Calculated properties

Task: estimate the r2SCAN+SOC result for ZrAuIn (101̄0) (space group P6̄2m, hexagonal) (d_slab = 6.2 Å).
Answer: density of states within about 0.2 eV of the Fermi level 0.945 states/eV per atom